Simulation summary

B at the Ru(0001)/TiN(001) coincidence interface, areal solute density 1/1.01 nm⁻², commensurate 16:11 surface cells, θ = 4.3°, ε(TiN) = 3.1%, -0.2% by DFT-PBEsol (remark: not checked against measurements; an idealized interface, with no sites tried inside the TiN) => min E_seg vs. interstitial solute in bulk Ru (E_seg < 0: segregation favored) -1.59 eV
H at the coincidence interface of Ru(0001) with O-terminated α-quartz SiO2(0001), one solute atom per 0.82 nm², matched at 13:4 surface cells, rotated by 13.9°, SiO2 strained by -0.9% and -0.9% by RPBE (remark: not checked against measurements; an idealized interface, with no sites tried inside the SiO2; includes a shift of the silica, which depends on the coverage) => min E_seg vs. interstitial solute in bulk Ru (E_seg < 0: segregation favored) -1.21 eV